RPBE run on Co solute at the Σ5(210)[001] STGB in fcc Ir, areal solute density 1/0.83 nm⁻² (remark: the same calculation in r2SCAN missed its lab check) finished: segregation energy from a substitutional site in bulk Ir (negative if bound) (most stable site) = -0.16 eV